Simulation summary

Task: estimate the RPBE ΔSCF on r2SCAN+rVV10 geometries result for an O atom (in C8H8O2Ru; bonded to C, and to Ru of the surface; one of 2 alike) of reacted tricarbonyl(1,3-cyclohexadiene)ruthenium (split into C8H8O2Ru (on Ru) and CO (on Ru)) on clean Ru(0001) surface (coverage 0.99 per nm²) (remark: not checked against measurements; other products may be lower).
Answer: core-level O 1s binding-energy shift (relative to O bonded to C in gaseous Ru(chd)(CO)3, after adding the adsorbate-free surface's work function) -3.41 eV

Task: estimate the r2SCAN+rVV10 result for a SrRuO3/t-BaTiO3 (P4mm)/SrRuO3 (001) junction with RuO2-terminated electrodes at zero bias (short circuit) (25 cation planes thick, ending in BaO, cubic perovskite SrRuO3 strained to fit the film, abrupt single-domain model, planes counted from the interface that the polarization points away from) (remark: not checked against measurements).
Answer: average cation charge from Bader analysis in cation layer 1 1.57 e, average cation charge from Bader analysis in cation layer 2 2.29 e, average cation charge from Bader analysis in cation layer 3 1.56 e, average cation charge from Bader analysis in cation layer 4 2.30 e, average cation charge from Bader analysis in cation layer 5 1.56 e and average cation charge from Bader analysis in cation layer 6 2.30 e

Q: What does LAK on r2SCAN geometries give for an O atom (bonded to 1 In and 3 Zn at 1.96 to 2.22 Å) in amorphous indium zinc oxide with an atomic In:Zn ratio of 1:5 (defect-free, quenched sample 1) (remark: such values missed their lab check; a learned potential made the glass)?
A: The ¹⁷O quadrupolar coupling constant C_Q is 1.31 MHz.

Q: What does r2SCAN-D4//ωB97X-D3(BJ) give for the gas-phase dissociative ionization e⁻ + MoCl5(NHMe) → MoCl4(NHMe)⁺ + Cl + 2 e⁻ (remark: not checked against measurements)?
A: The thermodynamic energy threshold E_thr at 0 K is 10.07 eV.

Q: What does PBEsol + Boltzmann transport with a constant mean free path give for Ta5Ga3 (I4/mcm, tetragonal) (r2SCAN structure) (remark: the same calculation in r2SCAN missed its lab check; so anisotropic that a polycrystal's value can lie far from the mean)?
A: The low-field ordinary Hall constant at 295 K for a field applied along the a direction (positive if hole-like) is 3.74 ×10⁻¹⁰ m³/C, the weak-field ordinary Hall constant at 295 K for a c-axis field (positive if hole-like) is -1.07 ×10⁻¹⁰ m³/C and the directional mean of the ordinary Hall coefficient for ωcτ ≪ 1 at 295 K (RH < 0 for electrons) is 2.14 ×10⁻¹⁰ m³/C.

Task: estimate the r2SCAN+rVV10 result for the band of the Si-H stretch of SiH bonded to three Si (one mode per cell) at the reacting site before the step Cl* + H* → HCl(g) (at the two atoms of one dimer (Si-Cl and Si-H)) on otherwise uncovered (001) face of silicon in its 2×1 reconstruction (2.4 nm² cell) (remark: not checked against measurements; this method's intensities are noisy on Si and Ge, and weak ones by twofold or more).
Answer: out-of-plane IR intensity per cell 14 km/mol

Q: What does DD-r2SCAN give for Mg on Si's site in beta-Si3N4 (P63/m) (net spin 1 μB at charge -1 and 0 μB at charge -2) (remark: such values missed their lab check)?
A: The luminescence band width at 0 K for capture of an electron by the defect with charge -1 is 0.70 eV and the spectral width of the emission at T = 0 K (h⁺ capture, initial q = -2) is 0.61 eV.

Q: What does rev-vdW-DF2 give for SiCl2I2(a) → SiClI2(a) + Cl(a) on the (110) face of CsCl-prototype RuSi terminated by both Ru and Si (remark: this method missed its lab check; the path may rise further; it probably has a faster way to split; only an estimate, as no saddle converged; further bonds break past the saddle)?
A: The intrinsic activation energy of the surface step, from the adsorbed reactant is 0.09 eV and the transition-state energy referenced to the vapour-phase reactant is -0.99 eV.

Q: What does r2SCAN-D4//ωB97X-D3(BJ) give for gaseous CuH(CH3)Cl (remark: the singlet is spin-contaminated, so the true gap may be twice this; a species has a lower, rearranged form)?
A: The S–T gap (E_singlet − E_triplet) is 17.1 kJ/mol.

Task: estimate the LAK on r2SCAN geometries result for an O atom (bonded to 3 In and 1 Zn; 3.78 Å from the defect) at interstitial H (charge -1; as a hydroxyl; nearest metals Ga at 2.3 Å, In at 2.4 Å, In at 2.6 Å, Zn at 2.7 Å and In at 2.9 Å) in amorphous In-Ga-Zn-O (In:Ga:Zn = 2:1:2) (remark: such values missed their lab check; a learned potential made the glass; metals trap two of the electrons, and in HSE06 such forms are almost never as stable as charge +1).
Answer: ¹⁷O quadrupolar coupling constant C_Q 2.35 MHz

Task: estimate the HSE06 (relaxed in HSE06) result for F_O in a-InGaZnO4 (at an O site originally bonded to Zn at 1.92 Å, Zn at 1.95 Å, In at 2.09 Å, Zn at 2.22 Å) (remark: a learned potential made the glass; not checked against measurements; one site in one model).
Answer: energy of reaction of ½F2 with the oxygen vacancy of charge 0 to give a filled site of charge +1 (Fermi level at the bottom of the conduction band, negative if energetically favourable) -4.36 eV and energy of reaction of ½F2 with the oxygen vacancy of charge +2 to give a filled site of charge +1 (Fermi level at the bottom of the conduction band, negative if energetically favourable) -4.79 eV

Q: What does LAK on r2SCAN geometries give for InAs:Ge (F-43m, N_Ge = 2.8×10²⁰ cm⁻³, 1.56% of In sites) (periodic array of neutral dopants, at the undoped r2SCAN+rVV10 lattice, no spin-orbit coupling) (remark: not checked against measurements)?
A: The penetration of the Fermi level into the rigid conduction band of the undoped host filled with as many electrons is 1.073 eV and the density of states at the Fermi energy for a rigid-band model of the pristine host with equal electron density is 1.8e+21 per eV per cm³.

Q: What does HSE06 ΔSCF on r2SCAN geometries give for N on Se's site in 2H-WSe2 (P63/mmc) (2H polytype, at the measured lattice, charge -1, atom: Se with 3 W at 2.54 Å and 1 N at 2.85 Å, 2.9 Å from the defect) (remark: such values missed their lab check, which had only other elements)?
A: The ΔEB(Se 3d) relative to the perfect crystal is -0.55 eV.

Q: What does rev-vdW-DF2 give for C2H6 adsorbate on the clean (111) surface of iridium (coverage 0.98 per nm², intact) (remark: the same calculation in r2SCAN+rVV10 missed its lab check)?
A: The adsorption energy E_ads (negative = exothermic) is -0.26 eV.

Q: What does harmonic transition-state theory on RPBE//rev-vdW-DF2 give for the reaction Ta((CH3)3CN)* → TaN* + CH3C(CH3)CH3* on N-terminated ε-TaN(10-11) (remark: a lower path, on which other bonds change too, may exist; the barrier may be too low, as DFT didn't follow the whole path)?
A: The log10 of the forward rate constant in s⁻¹ at 200 °C is 3.7, the log10 of the forward rate constant in s⁻¹ at 300 °C is 5.4, the log10 of the forward rate constant in s⁻¹ at 400 °C is 6.6 and the log10 of the reverse rate constant in s⁻¹ at 300 °C, per site at unit coverages is -0.8.

Task: estimate the RPBE on rescaled r2SCAN geometries result for an isolated 1.1 nm thick (100) slab of CoSi (P2_13, cubic) (20 atomic layers, both faces Co/Si-terminated and cut 0.87 Å above the next Co/Si layer, with 5.2 O atoms/nm² adsorbed in an ordered layer on the top face, 300 K, current along the more conductive in-plane <100> axis) (remark: not checked against measurements; another spin state competes; for the clean film: functionals differ widely on its moments).
Answer: G_bal/G_bal,clean along the same crystal direction 0.735

Task: estimate the HISS result for H_i defect in amorphous In-Ga oxide, cation ratio In:Ga = 1:1 (180-atom sample no. 2, Fermi level at the conduction band minimum, against ½H2) (remark: a learned potential made the glass; not checked against measurements).
Answer: formation energy E^f[X^q] of the lowest-energy site, q = +1 -0.92 eV and minimum formation energy across sites in the -1 charge state, excluding non-hydride configurations at -1 0.73 eV

Q: What does transition-state theory on r2SCAN+rVV10 give for the reaction [C6H6N]* + MoCl5 → Cl* + [C6H6N]MoCl4 at a full inhibitor layer of aniline (bound by aniline + OH* → C6H6N* + H2O; 4.5 per nm²), less one molecule per cell, on amorphous Al2O3 with 7.2 OH/nm² (1.11 nm² cell, gas at 10 Pa) (remark: not checked against measurements; from a constrained structure, not a true saddle; one patch of a glass that a learned potential made; the slab has a lower form; with estimated vibrations)?
A: The Arrhenius activation energy of the surface reaction starting from the adsorbed state at 400 °C is 0.24 eV, the log10 of the frequency factor for reaction of the adsorbed molecule in s⁻¹ at 400 °C is 10.3, the log10 of the first-order rate constant for reaction of the adsorbed species, in s⁻¹, at 400 °C is 8.5 and the log10 of the reaction probability per impingement at T = 400 °C is -3.5.

Q: What does transition-state theory on optB88-vdW//r2SCAN+rVV10 (no better than guessing on published processes) give for the initial uptake of HfCl4 after the inhibitor acetylacetone (enol) (100 Pa; a layer with a one-molecule gap in each cell wherever it stays) on bare C54-TiSi2(001) surface relative to amorphous SiO2 (OH density 4.1 nm⁻²) (precursor at 10 Pa) (remark: r2SCAN+rVV10 missed its lab check on sticking probabilities; first steps on ideal surfaces, not a film's selectivity; one patch of a glass that a learned potential made; the slab has a lower form; this approach missed its lab check on selectivity; uptake on TiSi2(001) may be too high)?
A: The log₁₀ of the uptake-rate ratio of TiSi2(001) to SiO2 at 150 °C is 0.0, the log₁₀ of the uptake-rate ratio of TiSi2(001) to SiO2 at 250 °C is 0.0 and the log₁₀ of the uptake-rate ratio of TiSi2(001) to SiO2 at 350 °C is 0.1.

Task: estimate the r2SCAN meta-GGA result for Ga,Sc-codoped polar orthorhombic (Pca2_1) Hf0.5Zr0.5O2 with Ga on 6.25% and Sc on 6.25% of the cation sites and compensating vacancies on 3.12% of the O sites (stress-free, one quasi-random Hf14Zr14Ga2Sc2O62 cell, uniform polarization reversal with the polar and spacer layers swapping roles) (remark: not checked against measurements; a more distorted form of the stress-free polar phase is lower).
Answer: polarization switching barrier 54.5 meV per formula unit, energy of the polarization-reversed state with respect to the starting state, for a fixed dopant arrangement 39.8 meV per formula unit and switched charge density along c divided by two (Ps) 40.4 μC cm⁻²

Q: What does CCSD(T)//ωB97X-D3(BJ) give for the gas-phase dissociative ionization e⁻ + TaMeCl3 → TaMeCl2⁺ + Cl + 2 e⁻ (remark: not checked against measurements)?
A: The thermodynamic energy threshold E_thr at 0 K is 11.75 eV.

Task: estimate the r2SCAN meta-GGA result for interstitial H in amorphous In-Ga-Zn oxide (In:Ga:Zn = 3:1:2) (charge +1, as a hydroxyl whose O is bonded to Zn at 2.01 Å, Ga at 2.04 Å, Zn at 2.23 Å, with the next O 1.75 Å from H) (remark: a learned potential made the glass; this method's wavenumbers just missed their lab check).
Answer: harmonic O-H stretching frequency 3270 cm⁻¹, O-H bond length 0.987 Å and Bader charge on H 0.61 e

Task: estimate the LAK + Landauer transport result for O (interstitial) at a grain boundary in RuAl (CsCl prototype, asymmetric Σ75, (3 -4 0)/(2 -11 10), 52.2°) (site ranked 16 of 127 from the most stable by a learned potential, 0.75 solute atoms per nm²) (remark: the same calculation in r2SCAN missed its lab check on pure metals' clean boundaries).
Answer: excess specific resistance relative to the clean boundary 0.051 fΩ m², area-specific resistance 1.46 fΩ m², mean electron reflectivity seen from the (3 -4 0) grain 66.4 %, mean electron reflectivity seen from the (2 -11 10) grain 66.6 % and specific Landauer conductance (per unit area) 0.4542 ×10¹⁵ S/m²

Q: What does PBEsol + Boltzmann transport with a constant mean free path give for ZrAs (Fm-3m) (r2SCAN structure) (remark: the same calculation in r2SCAN missed its lab check; the lattice has imaginary phonons at 295 K in one or more functionals)?
A: The ordinary RH (295 K, B → 0) is -1.77 ×10⁻¹⁰ m³/C.